Calculations on Mn_Cu at the Al-terminated θ-CuAl$_2$(001)/Ta-terminated WC-type TaN(0001) coincidence interface (substitution at the most open Cu site, coverage one solute per 1.08 nm², 3 and 15 surface cells matched, relative rotation 15°, TaN strained 0.1% and -3.7%) with r2SCAN meta-GGA (remark: not checked against measurements; an idealized interface, with no sites tried inside the TaN) yield a segregation energy from a substitutional site in bulk CuAl2 (negative if bound) of -0.40 eV.

Calculations on Ti substituting for Al at the coincidence interface of Al-terminated θ-CuAl2(001) with TiN(001) (substituting for Al 1.0 Å from the interface plane, one solute atom per 0.72 nm², matched at 1:4 surface cells, rotated by 0°, TiN strained by 0.3% and 0.3%) with r2SCAN meta-GGA (remark: not checked against measurements; an idealized interface, with no sites tried inside the TiN) yield a segregation energy from a substitutional site in bulk CuAl2 (negative if bound) of -0.04 eV.

With r2SCAN meta-GGA, we obtain for In substituting for Cu at the (112)[1-10] symmetric tilt grain boundary in θ-CuAl2 (substituting on the most open Cu site, one solute atom per 0.83 nm²) (remark: not checked against measurements) a segregation energy from a substitutional site in bulk CuAl2 (negative if bound) of -0.54 eV.